According to r2SCAN, VSn2PtS8 (P-3m1) (spins ferromagnetic) has a net moment of 0.08 μB/atom.
According to r2SCAN+D3(BJ), Pt2 Re2 Se5 Te3 (P3m1, #156) (remark: doubtful) has a net moment of 0.12 μB/atom.
According to r2SCAN, Co1 Fe5 Ni3 Pt1 (P4mm, #99) (biaxially strained by +1.6% in the (001) plane, cell otherwise fixed) has a net moment of 1.95 μB/atom.
At the MVS level, Al2 Cu1 Fe2 Ga1 (I4/mmm, #139) shows a net moment of 0.63 μB/atom.